Simulation summary

Cu(H2PO4)3(H2O)2⁻ (aq) (square pyramidal, doublet, ligand bound by 3 phosphoryl O, protonated at phosphoryl O ×6; ligand, in any protonation state: phosphate) was studied in ωB97M-V/SMD//B3LYP-D4 with no outer waters, where its IAO partial charge of Cu equals 1.45 e, its mean IAO partial charge per coordinated H2PO4 equals -0.85 e, its IAO group charge averaged over the water ligands equals 0.05 e, its highest IAO charge on any H atom equals 0.437 e and its spin population on Cu equals 0.78.